Simulation summary

- Al2BFe5 (I4/mcm), (112) surface: DFT (r2SCAN) surface energy 1.82 J/m2
- BaPb3O4 (P-62c), (11-20) surface: DFT (r2SCAN) surface energy 0.42 J/m2
- Mn4RuGa5 (P4/m), (100) surface: DFT (r2SCAN) surface energy 1.32 J/m2
- Al3NiZr2 (R-3m), (02-21) surface, non-spin-polarized: DFT-PBEsol surface energy 1.92 J/m2